Calculated properties

[GLLB-SC] Zn6S2Te3Se (No. 1): electron effective mass = 0.13 m_e
[r²SCAN] BiLaGeN2O2 (No. 156): electron effective mass = 0.84 m_e
[HSE06+D3] urea phase I (CH4N2O): electron effective mass = 0.78 m_e
[PBEsol] orthorhombic ZnSiN2 (No. 33), shear strain of +1.5% between the [001] and [100] directions: electron effective mass = 0.33 m_e